Calculated properties

crystal; space group; case; functional; remark; result
hydroxylated α-Al₂O₃(0001) termination with 15.3 μ-OH/nm²; -; -; r2SCAN on r2SCAN+rVV10 geometries; -; local electronic dielectric constant ε_el (middle of a thin slab, out of plane) 3.1
aminated m-HfO₂(001) (3.8 μ-NH₂ and 3.8 μ-OH per nm²); -; aniline adsorbed, in-plane cell area 1.06 nm², pressure of the gas 10 Pa; transition-state theory on optB88-vdW//r2SCAN+rVV10; "not checked against measurements; the slab has a lower form"; log10 θ_eq of the intact molecule at 250 °C, neglecting reactions -5.1
SiC; P63mc; Bi on Si's site at the triple Shockley stacking fault (5,3) on (0001), 4H polytype, Zhdanov numbers counted towards the Si face, charge +1; r2SCAN (VASP); "not checked against measurements; uncertain by about 0.01 eV from the potential step across the fault"; "segregation energy (on the site nearest the fault plane, negative if bound, from the bulk's hexagonal site, from the side of the polar fault on which the guest's energy is lower) 0.209 eV; segregation energy (on the lowest site near the fault, negative if bound, from the bulk's hexagonal site, from the side of the polar fault on which the guest's energy is lower) 0.133 eV"
*CH₃NHCH₂ → *CH₃NHCH + *H over Ru(0001); -; -; rev-vdW-DF2; this method missed its lab check; energy barrier for the surface reaction from the adsorbed initial state 0.34 eV